r²SCAN gives the sodium zinc aluminum fluoride Na$_{2}$ZnAlF$_{7}$ in Imma a V$_{zz}$ at the Zn nucleus of -2.54 ×10²¹ V/m², an EFG asymmetry parameter η at the Zn site of 0.14, a Zn quadrupolar coupling constant C$_{Q}$ (absolute value) of 7.48 MHz, a highest-frequency Zn NQR line of 2.24 MHz, a V$_{zz}$ at the Al nucleus of 0.58 ×10²¹ V/m² and an EFG asymmetry parameter η at the Al site of 0.29. r²SCAN gives Y$_{8}$P$_{3}$SeS$_{4}$ in R$\bar{3}$m a V$_{zz}$ at the P nucleus of -0.44 ×10²¹ V/m², an EFG asymmetry parameter η at the P site of 0.94, a V$_{zz}$ at the Se nucleus of 1.73 ×10²¹ V/m² and an EFG asymmetry parameter η at the Se site of 0.00. r²SCAN gives the Mg-Ag-Al compound MgAg$_{3}$Al$_{2}$ in P6$_{3}$/mmc a V$_{zz}$ at the Mg nucleus of -0.46 ×10²¹ V/m², an EFG asymmetry parameter η at the Mg site of 0.00, a Mg quadrupolar coupling constant C$_{Q}$ (absolute value) of 2.21 MHz, a highest-frequency Mg NQR line of 0.663 MHz, a V$_{zz}$ at the Al nucleus of 1.85 ×10²¹ V/m² and an EFG asymmetry parameter η at the Al site of 0.00. r²SCAN gives the La-Hf-Sn compound LaHfSn$_{3}$ in P6$_{3}$/mmc a V$_{zz}$ at the La nucleus of -0.63 ×10²¹ V/m², an EFG asymmetry parameter η at the La site of 0.00, a La quadrupolar coupling constant C$_{Q}$ (absolute value) of 3.13 MHz, a highest-frequency La NQR line of 0.670 MHz, a V$_{zz}$ at the Hf nucleus of -19.2 ×10²¹ V/m² and an EFG asymmetry parameter η at the Hf site of 0.00.